rev-vdW-DF2 run on a-SiO₂ with 4.1 surface OH sites per nm², band of the torsion of CH3 bonded to C (one mode per cell) at the reacting site after the step O-H* + SiMe3(NEt2) → O-SiMe2(NEt2)* + CH4, cell area 1.5 nm² (remark: not checked against measurements; one small patch, and a learned potential made the glass; the product may have lower forms; less sure, as it couples to atoms that were held) finished: IR intensity per cell with the field normal to the surface = 0.4 km/mol